Computed values

AlInP2 (001) [zincblende (100)] covered by SrWO4 (001); r2SCAN+rVV10 with HSE06 band edges; valence-band edge of SrWO4 above that of AlInP2 -3.72 eV; conduction-band edge of SrWO4 above that of AlInP2 0.04 eV
rock salt-structured NaCl (001)–CuAu (101) interface; r2SCAN+rVV10; interfacial separation 2.87 Å